HSE12s gives Fe substituting for Co in ScCoTiSi2 [C2/m] (1 in 6) a density of states within about 0.4 eV of the Fermi level of 0.314 states/eV per atom. GGA-PBEsol predicts that a (101) slab of KTlSe2 [I4/mcm] (13.2 Å thick layer) has a surface energy of 0.36 J/m². rVV10 predicts that Ta2W2S3Se5 [P3m1] has a density of states within about 0.4 eV of the Fermi level of 0.359 states/eV per atom. GGA-PBEsol gives HfTiAs [I4/mmm] a calculated band gap of 0.00 eV. r²SCAN predicts that a (100) slab of Hf2IrSi2 [P4/mbm] (12.4 Å thick layer) has a surface energy of 2.15 J/m². GGA-PBEsol predicts that a (010)-oriented film of BeHg4Te5 (slab thickness of about 9 Å, indexed in the ordered cell, Te atoms nearest the surface replaced with S) has an electron affinity of 4.82 eV. GGA-PBEsol predicts that a (10-10)-oriented film of Hf2AlB6 (thickness ≈ 9 Å, indexed as {11-20} in the underlying hexagonal cell) has a lattice constant a of 3.395 Å, a lattice constant b of 5.340 Å, a mean distance to the nearest neighbour of 1.960 Å and a height between the outermost atoms of 7.807 Å. GGA-PBEsol predicts that a (100) film of YRh2B2C (about 8 Å thick, with Cu for the outermost Rh) has a magnetic moment of 0.02 μB per atom. r²SCAN predicts that a neutral vacant indium site (site 1 of 5) in In12SnBi3 [P4/mmm] (relative to the pure elements, supercell of 32 atoms) (remark: doubtful: it relaxed to a cell whose proportions differ from the given one's by over 8%) has a formation energy of 0.41 eV. vdW-DF3-opt1 predicts that a (10-10) slab of Ta2Ni3Zn [P6_3/mmc] (12.6 Å thick layer) (remark: doubtful: it includes the strain energy of another functional's geometry) has a surface energy of 2.87 J/m². r²SCAN predicts that W substituting for Zr in ScZrGa4 [F-43m] (1 in 4) has a density of states within about 0.4 eV of the Fermi level of 0.342 states/eV per atom. HSE predicts that a bromine atom occupying a sulfur lattice site (site 4 of 4) in Pb2SnS2Se [Pm] (1/8 substitution) has a calculated widest gap near the Fermi level of 0.219 eV and a calculated gap between filled and empty levels of 0.000 eV. r²SCAN predicts that a (010) slab of ordered Hf0.5Zr1.5N [Amm2] (15.2 Å thick layer) has a surface energy of 2.23 J/m². LDA predicts that a neutral vacant aluminum site (next to 10 Al) in LaFeAl11 [P-1] (simulation box of 26 atoms) has a density of states within about 0.4 eV of the Fermi level of 0.439 states/eV per atom. GGA-PBEsol predicts that a (11-20)-oriented film of RhCo3Pt (approximately 8 Å thick, with Ni on the outermost Rh sites) has a work function of 4.79 eV. AM05 gives a neutral vacant gold site (next to 6 Ba and 1 Pt) in Ba6PtAu2Zn [R3] (simulation box of 30 atoms) a density of states within about 0.4 eV of the Fermi level of 0.856 states/eV per atom. GGA-PBEsol predicts that Sn substituting for Al (site 1 of 2) in MgZr12Al3 [P4/mmm] (1 in 6) has a substitution energy of -0.39 eV. r²SCAN gives a (001) slab of Pd6CuAl2 [Fmmm] (18.2 Å thick layer) a surface energy of 1.64 J/m². r²SCAN+SOC gives the (110) surface of TiNb2Mo3 [Amm2] (7.8 Å film) a work function of 3.78 eV. HSE predicts that an indium atom occupying a silver lattice site (11-fold site) in YAg6Al4 [P-6m2] (1/18 substitution) has a substitution energy of 0.14 eV. LDA gives MgZn3Bi2Sb2N8 [P1] (remark: doubtful: it includes the strain energy of another functional's geometry) an energy of mixing from Mg2BiSbN4 and Zn2BiSbN4 in the Pmn21 structure of 2.306 meV/atom. HSE gives Fe3CoN4 [P-43m] a density of states within about 0.4 eV of the Fermi level of 0.247 states/eV per atom. TPSSh gives SrCa5Ga4P8 [C2] (remark: doubtful: it includes the strain energy of another functional's geometry) an energy of mixing from Sr3Ga2P4 and Ca3Ga2P4 in the C2/c structure of 15.68 meV/atom. optB86b-vdW gives Br substituting for O (site 2 of 5) in Li4MoO5 [P-1] (1 in 20) (remark: doubtful: it includes the strain energy of another functional's geometry) a substitution energy of 3.75 eV. r²SCAN gives LaYRhCu [F-43m] a formation energy of -0.47 eV per atom. PBEsol+D3 predicts that the (100) surface of Hg2SeTe [Pmn21] (13.4 Å film) has a calculated smallest direct gap of 0.356 eV. r²SCAN predicts that a barium atom occupying an yttrium lattice site in orthorhombic perovskite YGaO3 (1/8 substitution) has a lattice constant a of 5.542 Å, a lattice constant b of 7.607 Å, a lattice constant c of 5.317 Å, a mean distance from the doped site to its 8 nearest neighbours of 2.647 Å and a change in volume per atom of 2.116 %. MS1 predicts that Rh substituting for Zr in AlB2-type ZrB2 [P6/mmm] (1 in 8) has a density of states within about 0.4 eV of the Fermi level of 0.228 states/eV per atom. PBEsol+D3 predicts that a neutral vacant mercury site in β-mercury tetraborate (simulation box of 48 atoms) has a net spin moment of the cell of 2 μB and a largest spin moment on one atom of 0.355 μB. GGA-PBEsol predicts that a (100) slab of YPdBi2 [P4/nmm] (4.6 Å thick layer) has a surface energy of 0.78 J/m². r²SCAN gives MgRuNiAl [F-43m] a lattice constant a of 5.951 Å, a density of 6.653 g/cm³, a mean distance to the nearest neighbour of 2.577 Å and a shortest distance between two atoms of 2.577 Å. HSE predicts that a sodium atom occupying a lead lattice site in beta-lead(II) oxide [Pbcm] (1/16 substitution) has a largest spin moment on one atom of 0.147 μB.